Simulation summary

1. 4H-silicon carbide [P6<sub>3</sub>mc, hexagonal], Be-for-Si substitution (BeSi), 4H phase, 1×10²⁰ cm⁻³ defects on Si h sites, charge state -2, without free-carrier scattering: r²SCAN + T-matrix and Boltzmann transport (remark: this method missed its lab check on dopants that give free carriers; the defect's scattering is probably a little low; the change in the bonds probably reaches beyond the atoms calculated) mean phonon-defect scattering rate from the force-constant change alone (2 THz) 0.028 ns⁻¹, mean phonon-defect scattering rate from the force-constant change alone (3 THz) 0.16 ns⁻¹, mean phonon-defect scattering rate from the force-constant change alone (4 THz) 0.56 ns⁻¹, mean phonon-defect scattering rate from the force-constant change alone (6 THz) 5.1 ns⁻¹, mean phonon-defect scattering rate from the force-constant change alone (8 THz) 64 ns⁻¹, mean phonon-defect scattering rate from the force-constant change alone (12 THz) 89 ns⁻¹
2. regular C-C bond with added 2 H near the interface of SiO2 on the polar faces of 4H-SiC (model 4), in the 4H-SiC, 1.1 Å away from interface 1 with SiO<sub>2</sub>, Si face (0001): HSE06 (remark: one site in one model; a metastable level; this method missed its lab check) transition level above valence band of 4H-SiC (-1/-2) 2.62 eV
3. CH3NC(CH3)O adsorbed on Ru(0001): r²SCAN+rVV10//rev-vdW-DF2 (remark: the same calculation in rev-vdW-DF2 missed its lab check) formation energy (against CH4(g), NH3(g), H2O(g) and H2(g)) 1.93 eV
4. In in place of one Al atom 4.1 Å below the Al/Co-terminated CoAl(110) surface: rev-vdW-DF2 (remark: this method missed its lab check on pure metals) substitution energy (In taken from gaseous InH3 minus 3/2 H2, Al returned to solid Al) 0.06 eV
5. pristine NiAl(110), O atom (in CO; bonded to C) of reacted CO2 (split into O (on Al and Ni) and CO (on Ni)), at a coverage of 1.08/nm²: r²SCAN+rVV10 (remark: other products may be lower) bond length O-C 1.15 Å, height above the adsorbate-free surface's top heavy atom 2.9 Å
6. water-induced Si–O bond scission in aqueous Si(OH)<sub>3</sub>-OSi(OH)<sub>3</sub> (a molecular model of SiO<sub>2</sub>), no further explicit waters, etchant at 1 mol/L, associative path: ωB97M-V/SMD//B3LYP-D4 (remark: this method missed its lab check) electronic energy of the reactant complex relative to the separated reactants -32.0 kJ/mol, electronic energy of the first transition state relative to the separated reactants (Si-O forms) 51.9 kJ/mol, electronic energy of the intermediate relative to the separated reactants (adduct) 45.3 kJ/mol, electronic energy of the second transition state relative to the separated reactants (Si-O breaks and H transfer) 97.3 kJ/mol, electronic energy of the product complex relative to the separated reactants -14.3 kJ/mol
7. interstitial carbon just below the Co/Si-terminated (110) surface of CoSi<sub>2</sub>, 1.2 × 10¹⁴ C atoms/cm², most stable position down to a depth of 2.15 Å: rev-vdW-DF2 height of C above the clean surface's top atoms -0.39 Å, distance from C to the nearest Si 1.83 Å, distance from C to the nearest Co 1.84 Å, Bader charge of C -1.55 e
8. [Ru(CH<sub>3</sub>N<sub>5</sub>)(OH)<sub>2</sub>(H<sub>2</sub>O)<sub>3</sub>]⁺(aq), octahedral, doublet, ligand bound by 1 ring N, protonated at ring N; ligand, in any protonation state: 5-aminotetrazolate: ωB97M-V/SMD//B3LYP-D4 with no outer waters intrinsic atomic orbital charge on Ru 1.28 e, intrinsic atomic orbital charge on the 5-aminotetrazolate ligand 0.25 e, mean intrinsic atomic orbital charge per hydroxide ligand -0.51 e, mean intrinsic atomic orbital charge per water ligand 0.16 e, intrinsic atomic orbital charge on the most positive H 0.439 e, spin population on Ru 0.85
9. alpha-Al2O3 [R-3c], Ag on Al's site, charge -2, Ag relaxed off the site, no free-carrier scattering, 1e20 defects/cm³: HSE06 (partly with r²SCAN force constants) + T-matrix and Boltzmann transport (remark: the same calculation in r2SCAN missed its lab check on dopants that give free carriers) mean phonon-defect scattering rate from the mass change alone (2 THz) 0.88 ns⁻¹, mean phonon-defect scattering rate from the mass change alone (3 THz) 7.3 ns⁻¹, mean phonon-defect scattering rate from the mass change alone (4 THz) 58 ns⁻¹, mean phonon-defect scattering rate from the mass change alone (6 THz) 170 ns⁻¹, mean phonon-defect scattering rate from the mass change alone (8 THz) 78 ns⁻¹, mean phonon-defect scattering rate from the mass change alone (12 THz) 41 ns⁻¹
10. 4-layer stack of InSe in AbbA CaaC AbbA BccB stacking, stacking notation starts at the bottom, capitals mark anions: optB86b-vdW (remark: not checked against measurements) lattice constant (fixed at the lone layer's) 4.022 Å, interlayer binding energy (per interface) 18.83 meV/Å², electrostatic potential step (vacuum above minus below) -7.0 mV, out-of-plane 2D polarization (positive upward) -0.062 pC/m
11. Si2N2O [Cmc21], N on O's site next to O on N's site, charge 0, C1 symmetry, atom: the defect's O, with 3 Si as neighbours: r²SCAN on-site force constant (stiffest axis, with all other atoms held) 30.2 eV/Å², on-site force constant (middle axis, with all other atoms held) 18.6 eV/Å², on-site force constant (softest axis, with all other atoms held) 8.14 eV/Å²
12. wurtzite GaN [P63mc], interstitial Ni, charge +1, spin 1/2, about Cs symmetry, nucleus: Ga with 4 N at 1.90 to 2.04 Å and 1 Ni at 2.38 Å, 2.38 Å from the atom with the most spin: DD-PBE0 on HSE06 geometries (remark: the isotropic part lacks core polarization) isotropic ⁶⁹Ga hyperfine coupling a -15.6 MHz, axial ⁶⁹Ga hyperfine coupling b (A∥ = a + 2b) 3.69 MHz
13. β-silicon nitride [P6<sub>3</sub>/m, hexagonal], Rh-for-Si substitution (RhSi), spin state with total moment 0 μB for defect charge +1 and 1 μB for defect charge 0: DD-r²SCAN + one-dimensional multiphonon theory with HSE06 coupling (remark: depends on where the coupling is taken; such values missed their lab check badly, and real capture can be far faster) direct multiphonon capture cross-section at 300 K (hole capture at charge 0) 2.9e-17 cm²
14. amorphous In-Ga-Zn-O (In:Ga:Zn = 5:1:3), O atom (bonded to 1 In, 1 Ga and 1 Zn; 2.67 Å from the defect) at interstitial H (charge +1; as a hydroxyl; nearest metals Zn at 2.2 Å, Ga at 2.4 Å, In at 2.5 Å, In at 2.8 Å and In at 2.9 Å): r²SCAN (remark: not checked against measurements; a learned potential made the glass; without the cell's charged background, about 0.2 eV higher per unit of positive charge; with the core hole its sign may differ) initial-state O 1s binding-energy shift (relative to its element's mean in the defect-free film) 0.02 eV, initial-state O 1s binding-energy shift (relative to the same atom without the defect) 0.14 eV
15. free-standing HfO<sub>2</sub> slab (parent phase: antipolar orthorhombic Pbca, orientation: (100), cation layers: 6), top and bottom surfaces each with 1 HF added per 26 Å², Miller indices of the 10.0 × 5.2 × 5.0 Å cell: one-shot HSE06 on r²SCAN+rVV10 orbitals and geometries (remark: this method missed its lab check; sensitive to the arrangement of H; the k-mesh can miss a band edge) ionisation energy (from the bulk band edge, mean of both faces) 9.16 eV
16. Sr [Im-3m], r2SCAN structure: PBEsol + Boltzmann transport with a constant relaxation time (remark: the same calculation in r2SCAN missed its lab check on Hall coefficients for a constant mean free path) ordinary weak-field Hall coefficient at 295 K (negative if electron-like) 29.5 ×10⁻¹⁰ m³/C
17. a 4-atom Cu cluster on Si(100)-(2×1), with one Cl on each dimer atom, lowest form found, unreacted with the surface: rev-vdW-DF2 (remark: the same calculation in r2SCAN+rVV10 missed its lab check; an atom lies within the surface; rests on an intact structure that is metastable against reacting with the surface) binding energy per atom against isolated adatoms (positive if bound) 0.63 eV, energy to detach one atom as an isolated adatom 0.88 eV, energy per atom relative to the bulk metal 1.21 eV, binding energy per atom against free atoms (positive if bound) 2.39 eV, energy to split into adsorbed clusters of 2 and 2 atoms 0.94 eV
18. RhAl [Pm-3m], Mg on Rh's site: PBEsol (remark: not checked against measurements) formation energy relative to that of Mg's most stable site (extreme Rh-rich limit, where a native defect costs no energy) 4.33 eV, formation energy relative to that of Mg's most stable site (extreme Al-rich limit, where a native defect costs no energy) 0.66 eV, formation energy relative to that of Mg's most stable site (chemical potentials midway between their two extremes) 2.49 eV
19. amorphous In-Ga-Zn oxide (In:Ga:Zn = 2:1:2), In atom (bonded to 5 O at 2.08 to 2.17 Å), defect-free, quenched sample 2: r²SCAN with semicore states (remark: such values missed their lab check, which had only other elements; a learned potential made the glass) quadrupole coupling C_Q of ¹¹⁵In 217 MHz
20. regular Zr–O bond near the interface between amorphous SiO<sub>2</sub> and amorphous ZrO<sub>2</sub> on top of it, 2.1 Å into the amorphous ZrO2 from interface 1, total charge 0, reaction: Zr-O + H2 → Zr-H + H-O: HISS (remark: one path at one site in one model; not checked against measurements) forward barrier 2.25 eV, reverse barrier 0.37 eV, reaction energy (final less initial state) 1.88 eV
21. Al-doped polar orthorhombic (Pca2_1) ZrO<sub>2</sub> with Al on 6.25% of cation sites, compensating vacancies on 1.56% and uncompensated vacancies on 1.56% of the O sites, at zero stress, one Zr<sub>30</sub>Al<sub>2</sub>O<sub>62</sub> SQS realization, spatially uniform switching, roles of polar and spacer layers exchanged: HSE06 on r²SCAN+rVV10 geometries calculated band gap (at the transition state) 1.82 eV
22. one Sr atom on free-standing monolayer 1H-MoS2 with two S vacancies, one in each face and as close as they can be: HSE06+rVV10 on r²SCAN+rVV10 geometries (remark: not checked against measurements) barrier to pass through the sheet from where it lands 6.26 eV
23. silyl-transfer reaction Ni(CH<sub>2</sub>CHCH<sub>2</sub>)<sub>2</sub> + Si<sub>2</sub>H<sub>6</sub> → Ni(CH<sub>2</sub>CHCH<sub>2</sub>)(SiH<sub>3</sub>) + SiH<sub>3</sub>CH<sub>2</sub>CHCH<sub>2</sub> in the gas phase: transition-state theory with Eckart tunneling on ωB97M-V//ωB97X-D3(BJ) (remark: not checked against measurements; overstated, as the saddle lies below the reactants) log10 of the reaction probability per collision (100 °C, high-pressure limit) -9.9, log10 of the reaction probability per collision (200 °C, high-pressure limit) -7.5, log10 of the reaction probability per collision (300 °C, high-pressure limit) -6.8, log10 of the reaction probability per collision (400 °C, high-pressure limit) -6.6
24. amorphous SiO2 with 4.1 OH per nm², reaction O-H* + HfI4 → O-HfI3* + HI at a full inhibitor layer of bis(dimethylamino)dimethylsilane (bound by SiMe2(NMe2)2 + H* → SiC4H12N* + C2H7N; 2.1 per nm²), less one molecule per cell,, 1.45 nm² cell: HSE06-D3(BJ)//r²SCAN+rVV10 (remark: not checked against measurements; one patch of a glass that a learned potential made; the reference layer relaxed to a lower form; the slab has a lower form) reaction energy (from the separated reactants to the adsorbed products) -0.68 eV